{"compound": "Sr3Zn2As2Se2", "space_group": "R-3m, no. 166", "method": "r²SCAN+rVV10", "D_calc [g/cm3]": 5.05, "decomposition energy ΔE_d (compound minus competing phases) [meV/atom]": 12, "cohesive energy [eV atom⁻¹]": 3.80}
{"compound": "Y2RuIr", "space_group": "P4/mmm, no. 123", "method": "r²SCAN", "D_calc [g/cm3]": 9.93, "decomposition energy ΔE_d (compound minus competing phases) [meV/atom]": 52, "cohesive energy [eV atom⁻¹]": 6.01, "total DOS at the Fermi energy [per eV per atom]": 0.44}
{"compound": "Li2GeSe3", "space_group": "Cmc2_1, no. 36", "method": "r²SCAN+rVV10", "D_calc [g/cm3]": 3.78, "decomposition energy ΔE_d (compound minus competing phases) [meV/atom]": 16, "cohesive energy [eV atom⁻¹]": 3.44}
{"compound": "Y5V2O12", "space_group": "P-1, no. 2", "method": "r²SCAN+U", "D_calc [g/cm3]": 5.07, "decomposition energy ΔE_d (compound minus competing phases) [meV/atom]": 10}
{"compound": "Zr2CO", "space_group": "Fd-3m, no. 227", "method": "r²SCAN", "D_calc [g/cm3]": 6.91, "decomposition energy ΔE_d (compound minus competing phases) [meV/atom]": 23, "total DOS at the Fermi energy [per eV per atom]": 0.23}
{"compound": "Ti3AlGeSi4", "space_group": "Cmcm, no. 63", "method": "r²SCAN", "D_calc [g/cm3]": 4.47, "decomposition energy ΔE_d (compound minus competing phases) [meV/atom]": 8, "cohesive energy [eV atom⁻¹]": 5.00, "total DOS at the Fermi energy [per eV per atom]": 0.27}
{"compound": "PbZrO4", "space_group": "P2/c, no. 13", "method": "r²SCAN", "D_calc [g/cm3]": 7.62, "decomposition energy ΔE_d (compound minus competing phases) [meV/atom]": 35, "cohesive energy [eV atom⁻¹]": 5.60}
{"compound": "Ba2Be2ThO6", "space_group": "C2/m, no. 12", "method": "r²SCAN", "D_calc [g/cm3]": 6.22, "decomposition energy ΔE_d (compound minus competing phases) [meV/atom]": 46, "cohesive energy [eV atom⁻¹]": 6.37}